| Crystal | Symmetry | Functional | ⟨dNN⟩ (B site, 4-fold coordination) [Å] |
|---|---|---|---|
| In3BN4 | Cm | DFT-LDA | 1.736 |
| In2B2P3As | Pm | GGA-PBEsol | 2.127 |